First-principles data

Compound & Space group & Case & Theory & Remark & Overall reaction energy per removed atom [eV] \\
\hline
MgF$_{2}$ (bulk) & P42/mnm & etch reaction MgF2(s) + pyridine(g) → MgF2(py)(g) (py = pyridine) & HSE06-D3(BJ)//r2SCAN+rVV10 & only r2SCAN+rVV10 has a lab check's verdict & 2.77 \\